Simulation summary

a 4-atom Mn cluster on α-cristobalite SiO2(101) with 4.9 F per nm², unreacted with the surface
functional: r²SCAN+rVV10
remark: this method missed its lab check; rests on an intact structure that is metastable against reacting with the surface; the flat form isn't level
total energy difference, heaped or upright configuration minus flat-lying configuration: 0.15 eV

amorphous Ta2O5 with 4.7 OH/nm², reaction O-Ti(NMe2)3* + H2O → O-Ti(NMe2)2(OH)* + HNMe2 (co-reactant's ligand exchange; following O-H* + Ti(NMe2)4 → O-Ti(NMe2)3* + HNMe2; the grafted Ti is bonded to two O and one OH of the surface), cell cross-section 1.27 nm² parallel to the surface
functional: transition-state theory on r²SCAN+rVV10
remark: this method missed its lab check on barriers; a barrierless path may exist; a higher saddle may lie on the way; a lower path may exist; one patch of a glass that a learned potential made; other bonds change too
base-10 logarithm of the rate constant (s⁻¹) at 100 °C, with the adsorbed state as the initial state: 7.5
base-10 logarithm of the rate constant (s⁻¹) at 200 °C, with the adsorbed state as the initial state: 9.0
base-10 logarithm of the rate constant (s⁻¹) at 300 °C, with the adsorbed state as the initial state: 9.9
base-10 logarithm of the rate constant (s⁻¹) at 400 °C, with the adsorbed state as the initial state: 10.5

nickel monosilicide in Pnma, C-N pair (both atoms off-center substitutionals on Ni sites), MnP-type, 96-site supercell, C–N distance 5.17 Å, lattice-site separation 4.08 Å, no common host neighbors, C coordinated by 4 Si and 1 Ni, N by 3 Si and 1 Ni
functional: DFT (r2SCAN)
closest N-Si contact: 1.80 angstrom
N off-site displacement: 1.03 angstrom

amorphous phase of InGaZnO4, reaction Ga-O + HCl → Ga-Cl + H-O of one molecule with one Ga-O bond, for cleavage of one 1.91 Å bond chosen for its low transition- and final-state energies, with attack on Ga bound to 5 O and the leaving O bridging 3 Ga at 125° and 131° to the cleaved bond
functional: PBE0-D3(BJ) on r²SCAN+rVV10 geometries
remark: the same calculation in r2SCAN+rVV10 missed its lab check on reaction energies; a learned potential made the glass; other bonds change too; the search is unsure in glasses with a metal; the molecule falls apart with no barrier; includes a lasting rearrangement of the glass
overall reaction energy from the free gas molecule and guest-free glass to the product (negative if downhill): -0.65 eV

gaseous MoCl2, name: molybdenum dichloride
functional: binary-encounter-Bethe (BEB) theory on G0W0 levels//ωB97X-D3(BJ)
remark: not checked against measurements
rate coefficient for ionization by electron impact (Maxwell–Boltzmann distribution, k_BT_e = 2 eV): 4.6e-16 m³/s
rate coefficient for ionization by electron impact (Maxwell–Boltzmann distribution, k_BT_e = 3 eV): 3.5e-15 m³/s
rate coefficient for ionization by electron impact (Maxwell–Boltzmann distribution, k_BT_e = 5 eV): 2.1e-14 m³/s
rate coefficient for ionization by electron impact (Maxwell–Boltzmann distribution, k_BT_e = 10 eV): 1e-13 m³/s

hydrogen-free a-SiOC containing 9 at.% carbon (Si42C10O64 cell), reaction Si-C + HCl → Si-Cl + H-C of one molecule with one Si-C bond, local environment of one typical 1.89 Å bond: 3 O and 1 C around the attacked Si, 4 Si around the leaving C, whose remaining bonds make 107°, 114° and 117° with that bond
functional: r²SCAN+rVV10
remark: the glass is a bond-switching model; rough, as the saddle's unstable mode wasn't resolved
ZPE correction to the TS energy (relative to the gas-phase molecule and the empty glass): 0.05 eV

bare cubic TaN(100), distorted, C atom (bonded to 3 H and C) of intact adsorbed Pt(MeCp)Me3, coverage 0.65 per nm²
functional: PBEsol ΔSCF on r²SCAN+rVV10 geometries
remark: not checked against measurements; the thin slab distorts; the surface is metastable, as it has a lower form; partly dissociated, with a bond stretched by over 18%; the slab is probably too thin, so it may be 0.4 eV off; the hole is probably overscreened in this small cell
core-level C 1s binding-energy shift (relative to C bonded to 3 H and C in gaseous Pt(MeCp)Me3, after adding the adsorbate-free surface's work function): -1.65 eV

rutile titania in P4_2/mnm, Ta_Ti defect, total magnetic moment 0 μB for q = +1 and 1 μB for q = 0
functional: hybrid DFT (HSE06)
remark: depends on the cell's size; such values missed their lab check
relaxation energy in charge state +1, from the equilibrium geometry of charge state 0: 0.89 eV
Huang–Rhys factor S for relaxation in charge state +1 from the geometry of charge state 0: 16
effective phonon energy at charge +1, +1/0 configuration coordinate: 46 meV
relaxation energy in charge state 0, from the equilibrium geometry of charge state +1: 0.51 eV
Huang–Rhys factor S for relaxation in charge state 0 from the geometry of charge state +1: 9.1
effective phonon energy at charge 0, +1/0 configuration coordinate: 40 meV

an adlayer of Me-amd on Al-terminated NiAl(100), 1.49 nm² cell, Me-amd: N,N'-dimethylacetamidinate
functional: rev-vdW-DF2
remark: not checked against measurements; a forced packing, past saturation
adsorbate formation energy, averaged over all adsorbates at 4.7/nm², with respect to CH4(g), NH3(g) and H2(g): 3.38 eV

reaction Ir(C2H4)2(acac)(g) + 9/4 CH3OH(g) → Ir(s) + 2 CH2CO(g) + 9/4 CO(g) + 5 CH4(g), acac: acetylacetonate
functional: r²SCAN+rVV10//rev-vdW-DF2
remark: this method missed its lab check, putting depositions too far uphill
ΔE_rxn (electronic): 0.98 eV
reaction free energy at 200 °C with each gas at 1 bar: -3.86 eV
reaction free energy at 300 °C with each gas at 1 bar: -4.73 eV
reaction free energy at 400 °C with each gas at 1 bar: -5.60 eV

the gas-phase ion-pair formation e⁻ + Ti(GeH3)(NMe2)3 → Ti(GeH3)(NMe2)2⁻ + NMe2⁺ (rearranged) + e⁻
functional: B2GP-PLYP-D3(BJ)//ωB97X-D3(BJ)
remark: not checked against measurements
0 K thermochemical limit for the reaction: 8.89 eV

RhF6 + CH3C(O)OH → Rh(CH3C(O)O)F5 + HF (protonolysis, gas phase)
functional: r²SCAN-D4//ωB97X-D3(BJ)
remark: the same calculation in ωB97M-V missed its lab check on activation energies
enthalpy of activation at 298 K relative to the separated reactants on the quartet path: 58.9 kJ/mol

elementary step SiH3N(CH3)2* → SiH2N(CH3)2* + H* on tetragonal WSi2(112) (Si termination) with CO pre-adsorbed at 9.6 per nm², 1.24 nm² of surface per periodic cell
functional: harmonic transition-state theory on optB88-vdW//rev-vdW-DF2
remark: the same calculation in rev-vdW-DF2 missed its lab check on clean surfaces' barriers; the surface itself rearranges; the layer rearranges into a lower form than its reference; an adsorbed state may be short-lived; the layer has a lower arrangement that the search missed; the barrier may be far too high, as the path may not begin at the reactant's lowest pose; the saddle has no imaginary mode on a rigid slab; counts from the reactant's rearranged layer; the search may have missed a lower arrangement of the layer; may include a further rebuilding of the surface; the layer is metastable; may be too fast, as any rise to the separated fragments isn't counted
decadic logarithm of the forward rate coefficient in s⁻¹ at 200 °C: 5.0
decadic logarithm of the forward rate coefficient in s⁻¹ at 300 °C: 6.3
decadic logarithm of the forward rate coefficient in s⁻¹ at 400 °C: 7.3

an As vacancy with added NH near the interface of Al2O3 on cation-terminated In0.5Ga0.5As(001), 2.0 Å into the In0.5Ga0.5As from interface 1, the upper cation-terminated (001) face of In0.5Ga0.5As against Al2O3
functional: TASK
remark: one site in one model; shallow levels aren't counted
thermodynamically stable charge state for all Fermi levels in the In0.5Ga0.5As gap: 1 e

bare rutile GeO2(110), ordered monolayer of the sulfonic acid C8H18O3S (R-SO3H → RSO3* + H*, R = octyl, H* on a surface anion)
functional: rev-vdW-DF2
remark: this kind of calculation missed its lab check; sensitive to the slab's thickness; at one density or more, not every molecule is bonded to the surface
surface density that minimises the energy per adsorbed molecule (2.8, 3.74 and 4.2 compared): 2.80 molecules/nm²

a-SiC:H with 42 at.% H (modeled as Si40C44H60), reaction Si-Si + CH3OH → Si-OCH3 + H-Si of one molecule with one Si-Si bond, lowest located in a site search for this bond type
functional: PBE0-D3(BJ) on r²SCAN+rVV10 geometries
remark: the same calculation in r2SCAN+rVV10 missed its lab check on reaction energies; the glass is a bond-switching model
overall reaction energy from the free gas molecule and guest-free glass to the product (negative if downhill): -0.43 eV

a-In–Ga–Zn–O with cation ratio In:Ga:Zn = 4:1:1, metal atom (of those within 4 Å) whose 1s level changes most at interstitial H (charge +1)
functional: LAK on r²SCAN geometries
remark: such values missed their lab check; a learned potential made the glass; some sites aren't minima in HSE06; some sites include a lasting rearrangement of the glass
gallium-71 quadrupolar coupling magnitude C_Q averaged across 4 sites where the atom is gallium: 22.4 MHz
lower end of the range of unsigned ⁷¹Ga quadrupole couplings C_Q at 4 such gallium sites: 17.4 MHz
largest magnitude of the ⁷¹Ga quadrupole coupling constant C_Q over 4 sites where the metal is Ga: 27.7 MHz
1σ spread of the ⁷¹Ga NQCC (C_Q, absolute value) across 4 Ga-occupied sites: 4.4 MHz

the gas-phase oxidative addition Rh(acac)(CO) + HF → RhH(acac)F(CO), acac: acetylacetonate
functional: ωB97X-D3(BJ)
activation entropy at 298 K and 1 bar relative to the separated reactants on the singlet surface: -141.1 J/(mol K)
zero-point energy correction to the activation enthalpy from separated reactants (singlet pathway): -1.3 kJ/mol

amorphous Ga2O3, O atom (neighbours Ga at 1.91 Å (which has 5 O), Ga at 1.92 Å (4 O), Ga at 1.96 Å (4 O); 2.16 Å from the defect) at an O vacancy (charge +2; the missing O was bonded to 3 Ga; nearest metals Ga at 1.9 Å, Ga at 2.4 Å, Ga at 2.7 Å, Ga at 3.0 Å and Ga at 3.2 Å), 1 eV broadening, energy scale calibrated to ZnO's measured peak
functional: r²SCAN with a full core hole
remark: not checked against measurements; a learned potential made the glass
cross section at the 1st of 3 maxima in the O K-edge NEXAFS spectrum: 1.45 Mb
oxygen K-edge photoabsorption cross section at peak 2 of 3: 0.86 Mb
σ_abs at the 3rd of 3 O K-edge peaks: 0.48 Mb

silicon-I, Zn_Si–S_Si center, +1 charge state, S = 1/2, symmetry close to Cs
functional: DD-PBE0 on HSE06 geometries
remark: probably depends on the cell's size
combined contribution of all sulfur atoms to the net spin magnetisation: 0.01 electrons
combined contribution of all silicon atoms to the net spin magnetisation: 0.90 electrons
combined contribution of all zinc atoms to the net spin magnetisation: 0.10 electrons

near-interface Ga vacancy, SiO2 on (1-100) GaN, 1.5 Å from interface 2 on the GaN side, site with 4 N neighbors
functional: hybrid DFT (HSE06)
remark: one site in one model; a metastable level; the defect moves or rebonds away from this site; this method missed its lab check
defect level above the GaN VBM for a change of charge from +2 to +1 with atoms frozen in the initial-state geometry: 1.63 eV
relaxation energy after the vertical transition from charge +2 to +1: 0.98 eV
defect level above the GaN VBM for a change of charge from +1 to +2 with atoms frozen in the initial-state geometry: -0.14 eV
relaxation energy after the vertical transition from charge +1 to +2: 0.80 eV
mass-weighted distortion ΔQ (+2/+1): 4.2 amu^½ Å

monoclinic hafnia in P2_1/c, Pd_Hf defect, +1 charge state, S = 1/2, symmetry close to C1
functional: hybrid DFT (HSE06)
combined contribution of all hafnium atoms to the net spin magnetisation: -0.02 electrons
combined contribution of all oxygen atoms to the net spin magnetisation: 0.97 electrons
combined contribution of all palladium atoms to the net spin magnetisation: 0.05 electrons

otherwise clean Si(001)-2×1 with a top layer of Ge, reaction BCl* → B* + Cl* (decomposition of an adsorbed fragment; the group's Cl moves to a surface Ge atom that is two bonds from its site) bridging the two atoms of one dimer (Ge and Ge), calculated in a cell of 2.36 square nanometers
functional: RPBE//r²SCAN+rVV10
remark: not checked against measurements; the reference surface isn't in its lowest form
reaction energy (to the product, at the best site found): 0.16 eV

Ge(111) with every top Ge atom bearing a single H, etch step I(g) → I (on its neighbour Ge), with the surface's Ge-Ge (the named bond) parted, which frees GeI3 (the first reaction of I• near the Ge-Ge back bond of (*Ge)GeI3), simulation cell with a 1.25 nm² cross-section parallel to the surface
functional: transition-state theory on r²SCAN+rVV10
remark: this method missed its lab check on barriers; a barrierless path may exist; a lower path may exist; another bond may react more easily; semilocal DFT tends to lower or remove radicals' barriers; without the halogen atom's spin-orbit coupling
common logarithm of the reaction frequency per free site in s⁻¹ at 250 °C, gas supplied at 1 Torr: 2.3
common logarithm of the reaction frequency per free site in s⁻¹ at 600 °C, gas supplied at 1 Torr: 3.0

4H-silicon carbide in P6_3mc, Ti_Si–Ga_Si center, 4H polytype, charge 0, spin 1/2, on the hexagonal site of Si and the quasi-cubic site of Si, about Cs symmetry, nucleus: C with 3 Si at 1.85 to 1.88 Å and 1 Ga at 2.02 Å, with the most spin, mean of 2 alike
functional: hybrid DFT (HSE06)
remark: probably depends on the cell's size
isotropic HFCC for ¹³C: 15.2 MHz
b(¹³C) (where A∥ = a + 2b): 18.3 MHz
integrated spin magnetization in the atom's Voronoi volume: 0.180 electrons
l = 0 projected spin population in the atom's PAW sphere: 0.005 electrons
site-projected net spin of p character (PAW sphere): 0.103 electrons

amorphous In-Ga-Zn oxide (In:Ga:Zn = 2:3:1), In atom (neighbours O at 2.12, 2.12, 2.18, 2.19, 2.22 and 2.23 Å; nearest metal Ga at 3.14 Å; 2.6 Å from the defect) at interstitial H (charge +1; as a hydroxyl; nearest metals Ga at 2.5 Å, In at 2.6 Å, In at 2.8 Å, In at 2.8 Å and In at 3.1 Å)
functional: LAK ΔSCF on r²SCAN geometries
remark: not checked against measurements; a learned potential made the glass; without the cell's charged background, about 0.2 eV higher per unit of positive charge
In 3d BE shift vs. mean In BE of the defect-free film: 0.12 eV

Ru54Al36C10 in the amorphous state, generated by melt quenching
functional: DFT (PBEsol)
remark: a learned potential made the glass
mass per unit volume: 8.23 g/cm^3

GB diffusion of B in the Σ5 (310)[001] symmetric tilt GB of fcc Cu
functional: DFT (PBEsol)
remark: the same calculation in r2SCAN missed its lab check
segregation energy from the Cu lattice interior, most stable bulk site as reference (negative = stable segregation): -1.72 eV

wurtzite AlN in P63mc, Be on Al's site next to Y on Al's site, charge -1, atom: Be with 4 N at 1.74 to 2.03 Å, part of the defect
functional: r²SCAN ΔSCF
remark: such values missed their lab check, which had only other elements; functionals differ on Be's initial-state shifts
initial-state contribution to the Be 1s core-level shift relative to substitutional Be on the Al site in charge state -1: -0.10 eV
final-state contribution to the Be 1s core-level shift relative to Be on the Al site in charge state -1: 0.06 eV

one H sitting in an O vacancy of amorphous Sn-Zn oxide having Sn:Zn = 2:1, mean value over the sites
functional: DFT (r2SCAN)
remark: a learned potential made the glass; not checked against measurements; in r2SCAN it would probably ionise first at some sites
easiest single-hop barrier for conversion of metal-bound hydrogen to hydroxyl, charge state +1: 1.06 eV

a-Ga-Zn-O (cation ratio Ga:Zn = 1:1), Ga atom (bonded to 4 O; 3.22 Å from the defect) at interstitial H (charge -1; as H on metal; nearest metals Zn at 1.7 Å, Zn at 1.7 Å, Zn at 2.8 Å, Zn at 3.1 Å and Ga at 3.2 Å)
functional: DFT (r2SCAN)
remark: not checked against measurements; a learned potential made the glass; usually not the lowest form at this charge; without the cell's charged background, about 0.2 eV higher per unit of positive charge; with the core hole its sign may differ
initial-state Ga 1s core-level binding energy shift relative to the Ga average in the defect-free film: 0.01 eV
Ga 1s BE shift (initial state only, same atom, defective minus pristine): -0.02 eV

thermal ALD of CoAl on Al/Co-terminated CoAl(110) from Co(EtCp)2, then AlI3, then H2, doses: 10 Pa for 2 s then 100 Pa for 10 s then 100 Pa for 10 s, with 5 s purges
functional: a mean-field microkinetic model on rev-vdW-DF2 (worse than guessing on published processes)
remark: this model missed its lab check; the model has no sink for the precursor's carbon, so any that stays limits growth; by-products leave only because the model's crowding weakens their binding; self-limited growth, with solid C favoured
net Al atom uptake per ALD cycle at 400 °C: 0.49 atoms/nm²
net Co atom uptake per ALD cycle at 400 °C: 0.49 atoms/nm²